{"formula": "tetragonal InLiSe₂", "sg": "#140", "xc": "PET-OMAD-S (machine-learned potential)", "remark": "without LO-TO splitting", "top optical phonon [cm⁻¹]": 241}
{"formula": "Ti2W3", "sg": "C2/m", "xc": "PBE", "computed band gap [eV]": 0.00}
{"formula": "orthorhombic O₄VW", "sg": "#65", "xc": "PW91", "density of states within about 0.2 eV of the Fermi level [states/eV per atom]": 0.426, "spin polarisation near the Fermi level [%]": 62.67, "largest spin moment on one atom [μB]": 1.607}
{"formula": "orthorhombic Fe₂Ni₄PdPt", "sg": "#47", "xc": "MACE-MPA-0 (machine-learned potential)", "volume [Å³ per atom]": 12.5}
{"formula": "orthorhombic O₅TiW", "sg": "#38", "case": "under biaxial strain of -3.6% in the (001) plane", "xc": "PBEsol", "density of states within about 0.2 eV of the Fermi level [states/eV per atom]": 0.095, "mean in-plane stress, positive in tension [GPa]": -17.73}
{"formula": "orthorhombic CaIPSr", "sg": "#25", "case": "P = 1.5 GPa", "xc": "GW (G0W0 from PBEsol)", "computed smallest direct gap [eV]": 2.150}
{"formula": "trigonal Ga₄SSeTe₂", "sg": "#156", "xc": "MACE-MPA-0+D3(BJ) (machine-learned potential)", "remark": "without LO-TO splitting", "top optical phonon [cm⁻¹]": 278}
{"formula": "CdMnTe2", "sg": "Cmmm", "case": "+1% biaxial strain in the (100) plane", "xc": "PBE", "volume [Å³ per atom]": 26.7}
{"formula": "monoclinic Ge₄Ni₃Pd", "sg": "#6", "case": "uniaxial strain ε = -1.5% along [001]", "xc": "PBEsol", "lattice constant a [Å]": 5.439, "lattice constant b [Å]": 3.495, "lattice constant c [Å]": 5.788, "density [g/cm³]": 8.648, "mean distance to the nearest neighbour [Å]": 2.361, "shortest distance from Pd to its first shell of neighbours [Å]": 2.418}
{"formula": "MoRuSi", "sg": "F-43m", "case": "on the lattice of MoCoSi", "xc": "PET-OMat-S (machine-learned potential)", "bulk modulus [GPa]": 369}
{"formula": "tetragonal Rh₂SnV", "sg": "#139", "xc": "r²SCAN", "net moment [μB per atom]": 0.47}
{"formula": "tetragonal NbO₆Pb₂Zr", "sg": "#123", "xc": "PBEsol", "lattice constant a [Å]": 5.786, "lattice constant c [Å]": 4.094, "density [g/cm³]": 8.416, "mean distance to the nearest neighbour [Å]": 2.191, "shortest distance from Pb to another atom [Å]": 2.893}
{"formula": "rhombohedral CoPd", "sg": "#166", "case": "under biaxial strain of -2.25% in the (0001) plane", "xc": "MEAM (force field)", "remark": "not the ground state", "energy relative to the unstrained cell [meV/atom]": 14.54, "mean in-plane stress, positive in tension [GPa]": -8.375}
{"formula": "hexagonal MoP", "sg": "#187", "xc": "WC", "density of states within about 0.2 eV of the Fermi level [states/eV per atom]": 0.406, "mean Fermi velocity [10⁵ m/s]": 6.013}
{"formula": "orthorhombic AlGaLuN₃", "sg": "#44", "xc": "MACE-MPA-0 (machine-learned potential)", "lowest optical phonon at the zone centre (negative if imaginary) [cm⁻¹]": -193.1}
{"formula": "tetragonal GeHgNd₂O₆", "sg": "#123", "xc": "PBEsol", "volume [Å³ per atom]": 13.2}
{"formula": "diamond (C)", "case": "uniaxial strain ε = -1% along [001]", "xc": "non-SCC DFTB (tight binding)", "remark": "without LO-TO splitting", "top optical phonon [cm⁻¹]": 1388, "experimental value": "unstrained C (diamond, Fd-3m): highest zone-centre phonon 1332 cm⁻¹ (single crystal, T2g, Raman)"}
{"formula": "tetragonal NbRu₄Ta₂W", "sg": "#99", "case": "P = 4 GPa", "xc": "PBEsol", "density of states within about 0.2 eV of the Fermi level [states/eV per atom]": 0.938}
{"formula": "monoclinic MnS₄Ti", "sg": "#14", "xc": "MACE-MPA-0 (machine-learned potential)", "energy of formation [eV per atom]": -0.66}
{"formula": "orthorhombic CN₃Nb₂Ti₂", "sg": "#65", "xc": "PW91", "density of states within about 0.2 eV of the Fermi level [states/eV per atom]": 0.397}
{"formula": "tetragonal HfS₈Si₂Zr", "sg": "#89", "xc": "PET-MAD-S 1.6 (machine-learned potential)", "volume [Å³ per atom]": 18.6}
{"formula": "monoclinic Cd₂STe", "sg": "#12", "xc": "PBE", "remark": "doubtful", "density of states within about 0.4 eV of the Fermi level [states/eV per atom]": 0.202}
{"formula": "rhombohedral AsNiO₃", "sg": "#167", "xc": "MACE-MPA-0 (machine-learned potential)", "remark": "not the ground state; doubtful: it relaxed to a cell whose proportions differ from the given one's by over 8%", "lowest optical phonon at the zone centre (negative if imaginary) [cm⁻¹]": -276.6}
{"formula": "tetragonal HfO₆Ti₂", "sg": "#139", "xc": "MACE-MPA-0+D3(BJ) (machine-learned potential)", "volume [Å³ per atom]": 9.7}